formula; space group; system; functional; remark; result
zinc-blende AlAs; F-43m; (111) plane strained biaxially by +1%; DFT-PBEsol; -; "energy relative to the unstrained structure 2.211 meV atom⁻¹; half-trace of the in-plane stress tensor (compression negative) 1.538 GPa"
rhombohedral AsIn4PSb2; R3m; (0001) plane strained biaxially by -0.5%; PBE+D3(BJ); doubtful; mean density of states in a window of roughly ±0.2 eV centred on EF 0.051 states/eV per atom
cubic InN4Zr3; Pm-3m; -; SCAN; -; calculated energy band gap 0.00 eV
tetragonal FeNiPt2; P4/mmm; -; DFT-PBE; -; net spin moment 1.19 μB per atom
CuSn4AuBi4; C2; +1.6% biaxial strain in the (001) plane; DFT-PBE; -; "unit-cell parameter a 6.789 Å; b 12.86 Å; c-axis length 6.512 Å; calculated density 9.177 g cm⁻³; average nearest-neighbor distance 2.892 Å; shortest Sn–neighbor distance in the first coordination shell 2.778 Å"
hexagonal HfNbP2; P-6m2; uniaxial strain ∥ [1-100]: +0.75%; DFT-PBEsol; -; mean ε_trans -0.226 %
hexagonal Mg2Ni; P6222; -2.4% biaxial strain in the (10-10) plane; EAM (force field); -; "energy relative to the unstrained structure 5.598 meV atom⁻¹; half-trace of the in-plane stress tensor (compression negative) -2.030 GPa"
orthorhombic O6SrV2Y; Pmn21; -; DFT (r2SCAN); -; net spin moment 0.00 μB per atom
tetragonal AsIn2P; P-4m2; (001) plane strained biaxially by +1.5%; DFT-PBEsol; without LO-TO splitting; highest optical phonon frequency at Γ 293 cm-1
rhombohedral Al2GaLuO6; R3; -; revPBE+D3(BJ); -; atomic volume 10.0 Å3/atom
orthorhombic AgCuMg; Imma; uniaxial strain ∥ [010]: -1%; EAM (force field); -; "energy relative to the unstrained structure 0.426 meV atom⁻¹; uniaxial tensile stress (negative in compression) -0.792 GPa"
SnSi2Ge3; P3m1; +1% uniaxial strain along [0001], other dimensions held; DFT (LDA); -; "energy relative to the unstrained structure 1.106 meV atom⁻¹; uniaxial tensile stress (negative in compression) 1.534 GPa"
orthorhombic Cs2I6PbSn; Pmc21; (001) plane strained biaxially by +1.5%; PET-OMAD-S+D3(BJ) (machine-learned potential); -; atomic volume 40.2 Å3/atom
rhombohedral GeSnTe2; R-3m; -; DFT-PBEsol; without LO-TO splitting; highest optical phonon frequency at Γ 141 cm-1
Fe3Ni4; C2/m; -1% biaxial strain in the (100) plane; DFT-PBE; -; calculated energy band gap 0.00 eV
rhombohedral AsSe3Tl3; R3m; -; DFT (LDA); doubtful: it includes the strain energy of another functional's geometry; ΔHf -0.20 eV atom⁻¹